DFT results

DFT-HSE06 predicts that the (001) face of ordered Ge0.4Si0.6 (space group C2/c) (9.3 Å film, hydrogen-capped) has a VBM depth below vacuum of 5.19 eV.
DFT-HSE06 gives the (11-20) surface of Al2BP2As (space group P3m1) (3.7 Å film) a VBM depth below vacuum of 6.09 eV.
DFT-r2SCAN gives the (10-10) face of Cd3S2Te (space group P63mc) (7.4 Å film) a VBM depth below vacuum of 5.39 eV.
DFT-HSE06 gives the (100) surface of In4GaAs4Sb (space group I-4m2) (8.6 Å film) a VBM depth below vacuum of 5.01 eV.
DFT-PBEsol predicts that the (010) face of BaHOCl (space group Pnma) (4.8 Å film) has a VBM depth below vacuum of 5.97 eV.
TASK gives the (11-20) face of NaO (space group P63/mmc) (3.7 Å film) a VBM depth below vacuum of 1.89 eV.
DFT-HSE06 gives the (100) face of InCrO3 (space group Pnma) (10.7 Å film) (remark: not the ground state) a VBM depth below vacuum of 6.34 eV.
rMS-RPBEl predicts that the (100) face of Hg2SiS4 (space group I-42m) (8.7 Å film) has a VBM depth below vacuum of 6.24 eV.
HSE06+D3 predicts that a sheet of ZrWMoS6 (space group Cm) (1 layer) has a VBM depth below vacuum of 6.59 eV.
DFT-r2SCAN gives the (100) face of Rb2PdSSe (space group Cmc21) (7.4 Å film) a VBM depth below vacuum of 2.83 eV.
HISS gives the (010) surface of BaN6 (space group P21/m) (10.8 Å film) a VBM depth below vacuum of 6.44 eV.
PBEsol+D3 gives the (11-20) face of CsAuF6 (space group R-3m) (12.1 Å film) a VBM depth below vacuum of 8.54 eV.